Calculated properties

| compound | symmetry | system | method | remark | result |
|---|---|---|---|---|---|
| TaNbCo3Cu3 intermetallic | P-6m2 | biaxial ε_∥ = +1.2%, (11-20) plane | r2SCAN | - | cell volume per atom 12.5 A^3/atom |
| Ta2Pt3SSe9 | P3m1 | - | LAK | - | mean density of states in a window of roughly ±0.4 eV centred on E_F 0.305 states/eV per atom |
| CaH2GeO4 | I-42d | - | r2SCAN | - | formation energy -1.99 eV per atom |
| NiPS3 | - | 2D sheet, biaxial in-plane strain ε = +4.5% | LDA | doubtful | lowest ω_opt(Γ) (< 0 if imaginary) 107.6 1/cm |